formula; case; theory; remark; bond length d(Ir-H) [angstrom]; shortest Ir-Ir bond distance [angstrom]; largest bonded Ir–Ir distance [angstrom]; Ir(surface)-Si(adsorbate) bond distance [angstrom]
Ir(111) surface with a 1/4 ML (2×2) oxygen overlayer in fcc hollow sites; "surface Ir atom (bonded to H and 9 Ir, and to Si of the adsorbate; 1.1 Å below the adsorbate-free surface's top heavy atom; one of 2 alike) beside reacted SiH3(NiPr2) (split into C6H14NSi (on Ir and O), 2 × H (on Ir) and OH (with O from the slab, with no bond to the surface)), surface coverage 0.98 nm⁻²"; r2SCAN+rVV10; other products may be lower; 1.60; 2.72; 2.83; 2.41